First-principles data

bare Ir(111) surface, band of the symmetric C-H stretch of CH2 bonded to C and Ir (mixed with the antisymmetric C-H stretch of CH3 bonded to C; one mode per cell) at the reacting site before the step Et* + H* → C2H6 (earlier: C2H6 dissociates at a bond to H), slab model with a cell area of 1.0 nm²
functional: r2SCAN+rVV10
remark: not checked against measurements
IR intensity per cell with the field normal to the surface: 3.9 km/mol

gas-phase protolysis ScCp3 + N2H4 → Sc(NH2NH)Cp2 + CpH
functional: PBE0-D3(BJ)//ωB97X-D3(BJ)
remark: the same calculation in ωB97M-V missed its lab check on activation energies
ΔH$_{TS}$ (298 K, singlet, step 1 of 2, vs. separated reactants): -9.4 kJ/mol